| crystal | case | theory | remark | shift in carbon 1s binding energy from its value for C bonded to 3 H and one Si in N,N-dimethyltrimethylsilylamine vapour [eV] |
|---|---|---|---|---|
| α-cristobalite SiO2(101) slab with single (Q3) silanols at a coverage of 4.9 nm⁻² | C atom (in C3H9O3Si; bonded to 3 H and Si; one of 2 alike) of the adsorbed product of the step O-SiMe3* + O3 → O-SiMe2(OOOMe)* (earlier: SiMe3(NMe2) binds at O-H and loses NMe2 as HNMe2), areal coverage of 0.61 per square nanometer | HSE06 ΔSCF on r²SCAN+rVV10 geometries | not checked against measurements; the product may have lower forms | 0.21 |